Simulation summary

compound & system & method & remark & result \\
\hline
hydroxylated rutile SnO2(110), with 4.7 terminal OH and 4.7 bridging OH per nm² & reaction O-H* + ZnMe2 → O-ZnMe* + CH4 (first ligand exchange), 1.29 nm² cell & transition-state theory on r2SCAN+rVV10 & this method missed its lab check on barriers; sensitive to the slab's thickness & log10 of the rate of crossing the barrier in s⁻¹ (from the gas at 1 Torr, per free site, 100 °C) 3.7; log10 of the rate of crossing the barrier in s⁻¹ (from the gas at 1 Torr, per free site, 200 °C) 3.2; log10 of the rate of crossing the barrier in s⁻¹ (from the gas at 1 Torr, per free site, 300 °C) 2.9; log10 of the rate of crossing the barrier in s⁻¹ (from the gas at 1 Torr, per free site, 400 °C) 2.7; log10 of the rate constant of crossing the barrier in s⁻¹ (from the adsorbed state, 100 °C) 8.8; log10 of the rate constant of crossing the barrier in s⁻¹ (from the adsorbed state, 200 °C) 9.5 \\
bare GaP(110) & etch step CH3Cl(g) → CH3 (on 1 P) + Cl (on 1 Ga) (CH3Cl breaking its C-Cl bond), 1.25 nm² cell & transition-state theory on ωB97M-V//r2SCAN+rVV10 & not checked against measurements & log10 of the rate of crossing the barrier in s⁻¹ (from the gas at 1 Torr, per free site, 25 °C) -4.7; log10 of the rate of crossing the barrier in s⁻¹ (from the gas at 1 Torr, per free site, 250 °C) -1.9; log10 of the rate of crossing the barrier in s⁻¹ (from the gas at 1 Torr, per free site, 600 °C) -0.2; log10 of the rate constant of crossing the barrier in s⁻¹ (from the adsorbed state, 25 °C) -3.5; log10 of the rate constant of crossing the barrier in s⁻¹ (from the adsorbed state, 250 °C) 3.1; log10 of the rate constant of crossing the barrier in s⁻¹ (from the adsorbed state, 600 °C) 6.7 \\
otherwise H-terminated 4H-SiC(11$\bar{2}$0) & reaction SiH2(g) + CH3* → CH2(SiH3)* (insertion in a surface bond) at a surface Si atom, a neighbouring C bears H, 1.07 nm² cell & transition-state theory on HSE06-D3(BJ)//r2SCAN+rVV10 with a ωB97M-V cluster correction & not checked against measurements & log10 of the rate of crossing the barrier in s⁻¹ (from the gas at 1 Torr, per free site, 1100 °C) 0.6; log10 of the rate of crossing the barrier in s⁻¹ (from the gas at 1 Torr, per free site, 1350 °C) 1.1; log10 of the rate of crossing the barrier in s⁻¹ (from the gas at 1 Torr, per free site, 1600 °C) 1.5 \\
α-cristobalite SiO$_{2}$(101) terminated by 4.9 non-geminal single silanol groups per nm² & reaction O-SbI2* + H2O → O-SbI(OH)* + HI (co-reactant's ligand exchange; following O-H* + SbI3 → O-SbI2* + HI; the grafted Sb is bonded to one O of the surface), 1.63 nm² cell & transition-state theory on HSE06-D3(BJ)//r2SCAN+rVV10 & r2SCAN+rVV10 missed its lab check on barriers; a lower path may exist; the products lie above the transition state & log10 of the rate of crossing the barrier in s⁻¹ (from the gas at 1 Torr, per free site, 100 °C) -4.1; log10 of the rate of crossing the barrier in s⁻¹ (from the gas at 1 Torr, per free site, 200 °C) -3.0; log10 of the rate of crossing the barrier in s⁻¹ (from the gas at 1 Torr, per free site, 300 °C) -2.3; log10 of the rate of crossing the barrier in s⁻¹ (from the gas at 1 Torr, per free site, 400 °C) -1.8; log10 of the rate constant of crossing the barrier in s⁻¹ (from the adsorbed state, 100 °C) -2.1; log10 of the rate constant of crossing the barrier in s⁻¹ (from the adsorbed state, 200 °C) 0.8 \\
(100) facet of HfF$_{4}$ & ligand transfer F* + SiCl4 → Cl* + SiFCl3, which hands Cl to a top Hf atom (originally bonded to 6 F; already with 1 Cl in place of as many F), 1.52 nm² cell & transition-state theory on RPBE//r2SCAN+rVV10 & r2SCAN+rVV10 missed its lab check on barriers & log10 of the rate of crossing the barrier in s⁻¹ (from the gas at 1 Torr, per free site, 150 °C) -22.1; log10 of the rate of crossing the barrier in s⁻¹ (from the gas at 1 Torr, per free site, 250 °C) -17.8; log10 of the rate of crossing the barrier in s⁻¹ (from the gas at 1 Torr, per free site, 350 °C) -14.9 \\
amorphous Si$_{2}$N$_{2}$O surface bearing 1.7 NH$_{2}$ groups, 3.4 OH groups and 3.4 NH groups per square nanometer & etch step (*N)(*O)2Si(OH) + H2O(g) → (*O)2Si(OH)2 + *NH (H2O breaking the Si-N back bond), at the Si that starts bonded to O at 1.62, O at 1.63, O at 1.63 and N at 1.71 Å, whose 1.71 Å bond breaks, 1.18 nm² cell & transition-state theory on RPBE//r2SCAN+rVV10 & r2SCAN+rVV10 missed its lab check on barriers; a higher saddle may lie on the way; its edge-sharing tetrahedra may be unusually reactive; one patch of a glass that a learned potential made; one site of one small amorphous model; the surface is metastable, as it has a lower form & log10 of the rate of crossing the barrier in s⁻¹ (from the gas at 1 Torr, per free site, 250 °C) -10.1; log10 of the rate of crossing the barrier in s⁻¹ (from the gas at 1 Torr, per free site, 600 °C) -5.2; log10 of the rate constant of crossing the barrier in s⁻¹ (from the adsorbed state, 25 °C) -13.3; log10 of the rate constant of crossing the barrier in s⁻¹ (from the adsorbed state, 250 °C) -2.0; log10 of the rate constant of crossing the barrier in s⁻¹ (from the adsorbed state, 600 °C) 4.0 \\
(0001)-oriented β-Si$_{3}$N$_{4}$ covered by OH and NH species at respective areal densities of 6.0 and 6.0 per nm² & etch step (*N)2(*NH)SiF + HF(g) → (*N)(*NH)SiF2 + *NH (HF breaking the Si-N back bond (to *N), with a neighbouring group of the surface as the proton's relay), 1.50 nm² cell & transition-state theory on HSE06-D3(BJ)//r2SCAN+rVV10 with a ωB97M-V cluster correction & r2SCAN+rVV10 missed its lab check on barriers; a higher saddle may lie on the way; a lower path may exist; the surface is metastable, as it has a lower form & log10 of the rate of crossing the barrier in s⁻¹ (from the gas at 1 Torr, per free site, 25 °C) -27.5; log10 of the rate of crossing the barrier in s⁻¹ (from the gas at 1 Torr, per free site, 250 °C) -14.5; log10 of the rate of crossing the barrier in s⁻¹ (from the gas at 1 Torr, per free site, 600 °C) -7.6; log10 of the rate constant of crossing the barrier in s⁻¹ (from the adsorbed state, 25 °C) -25.9; log10 of the rate constant of crossing the barrier in s⁻¹ (from the adsorbed state, 250 °C) -9.3; log10 of the rate constant of crossing the barrier in s⁻¹ (from the adsorbed state, 600 °C) -0.6 \\
bare InN(10$\bar{1}$0) surface & reaction GeH4(g) → GeH3* + H* (dissociative adsorption; GeH3 goes to the In atom and H to the N atom) at two bonded surface atoms (bare In and bare N), 1.61 nm² cell & transition-state theory on r2SCAN+rVV10 & this method missed its lab check on barriers; the saddle may be that of another motion & log10 of the rate of crossing the barrier in s⁻¹ (from the gas at 1 Torr, per free site, 700 °C) 4.5; log10 of the rate constant of crossing the barrier in s⁻¹ (from an intermediate, 400 °C) 2.7; log10 of the rate constant of crossing the barrier in s⁻¹ (from an intermediate, 550 °C) 4.5; log10 of the rate constant of crossing the barrier in s⁻¹ (from an intermediate, 700 °C) 5.8 \\